## Co₂PdNi (space group R3̄m)
MACE-MPA-0 (machine-learned potential) results
G_VRH: 76.95 GPa
aggregate Young's modulus Y (VRH): 202.8 GPa
elastic stiffness c11: 325.7 GPa
elastic stiffness c12: 141.9 GPa
elastic stiffness c13: 108.0 GPa
elastic stiffness c33: 305.7 GPa

## NbMoSi₃C₅ (space group Cm)
PET-MAD-S 1.6 (machine-learned potential) results
G_VRH: 81.58 GPa
aggregate Young's modulus Y (VRH): 214.3 GPa
maximum zone-centre phonon frequency ω_max of the modelled cell: 778.5 cm-1
mixing energy relative to Nb₂Si₃C₅ and Mo₂Si₃C₅ in the Imm2 structure: 5.434 meV per atom
Poisson's ratio (Hill): 0.313
polycrystalline longitudinal sound velocity: 7.935 km/s

## Ti₂ZrCN₂ (space group I4mm)
PET-OMat-S (machine-learned potential) results
G_VRH: 158.9 GPa
aggregate Young's modulus Y (VRH): 392.1 GPa
elastic stiffness c11: 464.9 GPa
elastic stiffness c12: 168.1 GPa
elastic stiffness c13: 127.4 GPa
elastic stiffness c33: 436.4 GPa

## Ti₅NbN₆ (space group P3̄m1)
GFN1-xTB (tight binding) results
G_VRH: 114.8 GPa
aggregate Young's modulus Y (VRH): 296.6 GPa
elastic stiffness c11: 409.5 GPa
elastic stiffness c12: 159.9 GPa
elastic stiffness c13: 157.1 GPa
elastic stiffness c33: 369.5 GPa